Ti on Si's site with added H near the interface of Si4O5N2 on Si(001), 3.1 Å into the Si from interface 1
functional: r2SCAN
remark: one site in one model; the passivant doesn't stay bonded at the defect; includes a wider rearrangement of the stack; not checked against measurements
binding energy (positive if bound) relative to interstitial H 5.5 Å into the Si (Fermi level at the VBM of Si): 0.71 eV